DFT results

| compound | system | functional | remark | result |
|---|---|---|---|---|
| bare NiAl(110) | ordered monolayer of C6H6O (R-OH → RO* + ½ H2, R = phenyl), 3.46 molecules per nm², 2 per cell | rev-vdW-DF2 | not checked against measurements | monolayer formation energy per molecule from the uncoated substrate and the vapor (negative values favorable) -1.11 eV; monolayer formation energy per unit area from the uncoated surface and the gas (negative if favourable) -3.8 eV/nm²; substrate workfunction (WF) before SAM deposition 4.89 eV |
| bare wurtzite ZnO(10-10) | ordered monolayer of the sulfonic acid C18H38O3S (R-SO3H → RSO3* + H*, R = octadecyl, H* on a surface anion), 2.98 molecules per nm², 1 per cell | optB88-vdW on rev-vdW-DF2 geometries | not checked against measurements | monolayer formation energy per molecule from the uncoated substrate and the vapor (negative values favorable) -4.84 eV |
| pristine (110) facet of Ta | ordered monolayer of the phosphonic acid C11H25O4P (R-PO(OH)2 → RPO3H* + ½ H2, R = 11-hydroxyundecyl), 4.35 molecules per nm², 1 per cell | r²SCAN+rVV10 on rev-vdW-DF2 geometries | not checked against measurements | monolayer formation energy per molecule from the uncoated substrate and the vapor (negative values favorable) -4.20 eV; substrate workfunction (WF) before SAM deposition 5.01 eV |
| pristine (110) surface of rutile SnO2 | ordered monolayer of the carboxylic acid C13H23F3O2 (R-COOH → RCOO* + H*, R = 12,12,12-trifluorododecyl, H* on a surface anion), 2.33 molecules per nm², 1 per cell | r²SCAN+rVV10 on rev-vdW-DF2 geometries | not checked against measurements; sensitive to the slab's thickness | monolayer formation energy per molecule from the uncoated substrate and the vapor (negative values favorable) -3.86 eV |
| bare tetragonal SrTiO3(001), TiO2-ended | ordered monolayer of the alcohol C10H5F17O (R-OH → RO* + H*, R = 1H,1H,2H,2H-perfluorodecyl, H* on a surface anion), 2.2 molecules per nm², 2 per cell | optB88-vdW on rev-vdW-DF2 geometries | not checked against measurements | monolayer formation energy per molecule from the uncoated substrate and the vapor (negative values favorable) -2.59 eV |
| clean monoclinic HfO2(-111) | ordered monolayer of the phosphonic acid C6H2F5O3P (R-PO(OH)2 → RPO3H* + H*, R = pentafluorophenyl, H* on a surface anion), 3.44 molecules per nm², 3 per cell | BEEF-vdW on rev-vdW-DF2 geometries | not checked against measurements | monolayer formation energy per molecule from the uncoated substrate and the vapor (negative values favorable) -2.92 eV |
| Si(111) with a full monolayer of atomic H in atop positions | ordered monolayer of the alkene C13H27N (Si-H* + R-CH=CH2 → Si-CH2CH2R*, R = 11-aminoundecyl), 5.21 molecules per nm², 2 per cell | rev-vdW-DF2 | not checked against measurements | monolayer formation energy per molecule from the uncoated substrate and the vapor (negative values favorable) -1.80 eV; monolayer formation energy per unit area from the uncoated surface and the gas (negative if favourable) -9.4 eV/nm² |
| pristine (111) facet of Pt | ordered monolayer of the thiol C7H8S (R-SH → RS* + ½ H2, R = benzyl), 3.75 molecules per nm², 1 per cell | BEEF-vdW on rev-vdW-DF2 geometries | not checked against measurements | monolayer formation energy per molecule from the uncoated substrate and the vapor (negative values favorable) -1.40 eV; substrate workfunction (WF) before SAM deposition 5.93 eV |
| pristine (110) facet of Cu | ordered monolayer of the carboxylic acid C7H6O2 (R-COOH → RCOO* + ½ H2, R = phenyl), 3.19 molecules per nm², 2 per cell | r²SCAN+rVV10 on rev-vdW-DF2 geometries | not checked against measurements; a thicker slab binds a little more weakly | monolayer formation energy per molecule from the uncoated substrate and the vapor (negative values favorable) -1.80 eV |